Simulation summary

[rev-vdW-DF2] SiH2OH adsorbed on the Ru(10-11) surface (remark: some starts fell apart, so it may be short-lived): net adsorbate charge (Bader partitioning of the electron density) = 0.22 e, ΔΦ (after minus before adsorption) at one adsorbate per 0.93 nm² = -0.26 eV, maximum harmonic vibrational wavenumber of the adsorbate = 3718 1/cm
[r2SCAN+rVV10] (0001) face of beta-Si3N4 carrying 6.0 NH2 sites and 6.0 NH sites per nm², band of the skeletal bend at C bonded to three C and Hf (mixed with the C-C stretch of CH3 bonded to C; skeletal bend at CH bonded to two C and Hf; the higher in wavenumber of 2 such; 4 modes per cell) at the reacting site after the step N-H* + Hf(MeCp)2Me(OMe) → N-Hf(MeCp)2(OMe)* + CH4, 1.5 nm² cell (remark: the product may have lower forms; less sure, as it couples to atoms that were held): band composition (share of the assigned motion) = 41 %
[PBE0-D4//rev-vdW-DF2] solid Co(tBu-amd)2, molecular crystal, space group Aea2, 2 formula units per primitive cell (remark: the same calculation in rev-vdW-DF2 missed its lab check on differences between like compounds): energy of sublimation in the static-lattice approximation = 104.7 kJ/mol, subl. enthalpy (298 K) = 98.8 kJ/mol, ΔE_disp (D4 part of the static sublimation energy) = 132.9 kJ/mol
[HISS] monoclinic hafnium(IV) oxide, Sc_Hf center, net spin 1 μB at charge 0 and 0 μB at charge -1 (remark: the same atoms are lower as another defect; this method missed its lab check): (−1/0) level relative to the valence band maximum = 1.11 eV, (−1/0) level's depth below the conduction band minimum = 5.46 eV
[r2SCAN-D4/SMD//B3LYP-D4 with no outer waters] aqueous conversion of [Ta(O2)3(H2O)2]⁻ (distorted dodecahedral, singlet, ligand bound by 6 O) to [Ta(HO2)(O2)2(OH)(H2O)]⁻ (dodecahedral, singlet, ligand bound by 5 O and 1 OH, protonated at coordinated O), balanced by liquid water; ligand, in any protonation state: peroxide (remark: not checked against measurements): standard Gibbs energy change (ΔG°, 25 °C) = -0.1 kJ/mol
[HSE06] O vacancy with added NH near the interface of HfO2/SiO2 on Si0.75Ge0.25(001) strained to Si, 0.1 Å into the amorphous SiO2 from interface 1, the upper (001) face of Si0.75Ge0.25 against SiO2 (remark: one site in one model; shallow levels aren't counted): sole stable charge state within the Si0.75Ge0.25 band gap = 0.00 e
[HSE06] SiO2 on a Si(110) substrate, Si dangling bond (backed by three Si, a centre of the Pb family) near the interface, 1.0 Å into the Si from interface 1 (remark: one site in one model; this method missed its lab check): Fermi contact coupling of 29Si at the atom carrying the most spin, charge state 0 = -249.6 MHz
[rev-vdW-DF2] B absorbed interstitially just beneath the NiSi(111) surface with Ni/Si termination, axes b < a < c, 1.3 B atoms/nm², most stable site 2.15 to 4.3 Å deep: height of B relative to the top atomic plane of the clean surface = -3.88 Å, closest boron–nickel contact distance = 2.12 Å, closest boron–silicon contact distance = 2.13 Å, AIM atomic charge q_B = -0.80 e
[r2SCAN] low-density amorphous InGaZnO4 (4.75 g/cm³), O atom (bonded to 1 Ga and 2 Zn; 3.34 Å from the defect) at an O vacancy holding two H (charge +2; as one H on metal and a hydroxyl; the missing O was bonded to 1 In and 3 Zn; nearest metals Zn at 1.9 Å, In at 1.9 Å, Zn at 2.0 Å, Zn at 3.1 Å and Zn at 3.2 Å) (remark: not checked against measurements; a learned potential made the glass; without the cell's charged background, about 0.2 eV higher per unit of positive charge; with the core hole its sign may differ): O 1s XPS binding energy shift (initial-state approximation) referenced to the mean of all O sites in the defect-free film = -0.08 eV, initial-state O 1s core-level binding energy shift relative to the same atom in the defect-free structure = 0.06 eV
[transition-state theory on r2SCAN+rVV10] H/Si(100)-(2×1) at one H per dimer atom, reaction Si-H* + Ge2H6 → Si-GeH3* + GeH4, 1.18 nm² cell, gas at 10 Pa (remark: this method missed its lab check on sticking probabilities; an upper limit; with estimated vibrations): log10 of the net rate per site in s⁻¹ at 150 °C, ignoring competing reactions = -23.5, log10 of the net rate per site in s⁻¹ at 250 °C, ignoring competing reactions = -18.9, log10 of the net rate per site in s⁻¹ at 350 °C, ignoring competing reactions = -15.7, log10 of the net rate per site in s⁻¹ at 450 °C, ignoring competing reactions = -13.4
[B3LYP-D4/C-PCM] first intermediate in the aqueous cleavage of the Si-N bond of Si(NH2)(OH)2-NH2 (a cluster model of silicon nitride) by F⁻, 3 further explicit waters, etchant at 1 mol/L, associative path; at this point: adduct: r(Si–N_leaving) = 1.760 Å, new-bond length d(Si–F) = 1.771 Å, entering group–reaction centre–leaving group bond angle = 88 deg
[r2SCAN+rVV10 with PBEsol's Born charges and ε∞] TiO2 in the rutile structure with B on 1 of the Ti sites and F on 1 of the O sites in 8 formula units, lowest arrangement found, stress-free, space group P1, the ideal rutile cell's axes a ≤ b, single domain at 0 K and fixed strain (remark: this method missed its lab check; the cell is polar, so this may be a frozen ferroelectric's response; undoped rutile TiO2 comes out much too soft): large-signal permittivity along b over ±1 MV/cm = 79.4, induced dipole moment per unit volume along b at 1 MV/cm (dielectrically stiffer sense) = 6.77 μC/cm², b-axis energy storage density (ESD) at 1 MV/cm in the stiffer sense = 3.33 J/cm³, induced polarization along b at 1 MV/cm for the field polarity with the larger response = 7.10 μC/cm², energy stored per unit volume in a 1 MV/cm field along the softer of the ±b directions = 3.54 J/cm³
[HSE06] zinc blende aluminium arsenide, C_As center, in its lowest form at each charge (remark: not checked against measurements): elastic dipole P at charge -1, Fermi level at the valence band maximum, with Pij = P δij (positive for expansion of the host) = -13.8 eV
[r2SCAN+rVV10//rev-vdW-DF2] SiH(ads) on the mixed Mo–Si termination of tetragonal MoSi2(110) (remark: the same calculation in rev-vdW-DF2 missed its lab check): formation energy w.r.t. SiH4(g) + H2(g) = -0.78 eV
[HSE06 (partly with r2SCAN force constants) + T-matrix and Boltzmann transport] zinc-blende GaAs (F-43m), Pb on Ga's site, charge +1, no free-carrier scattering, 1e20 defects/cm³ (remark: the same calculation in r2SCAN missed its lab check on dopants that give free carriers; from a small supercell, whose images affect the defect strongly): mean rate of pure mass-difference scattering of phonons by defects at 0.5 THz = 0.045 ns⁻¹, mean rate of pure mass-difference scattering of phonons by defects at 1 THz = 1.2 ns⁻¹, mean rate of pure mass-difference scattering of phonons by defects at 1.5 THz = 27 ns⁻¹, mean rate of pure mass-difference scattering of phonons by defects at 2 THz = 69 ns⁻¹, mean rate of pure mass-difference scattering of phonons by defects at 3 THz = 26 ns⁻¹, mean rate of pure mass-difference scattering of phonons by defects at 4 THz = 8.7 ns⁻¹
[ωB97M-V/SMD//B3LYP-D4 with 12 explicit outer waters] aqueous complexation equilibrium Cu(NH3)(H2O)2⁺ + NH3 = Cu(NH3)2⁺ + 2 H2O (remark: this method missed its lab check; the method's mean absolute error on like measurements is 1.8 log units): log stability constant (log₁₀ K) at 25 °C = 5.8, standard Gibbs energy of reaction (ΔrG°) at 25 °C = -33.4 kJ/mol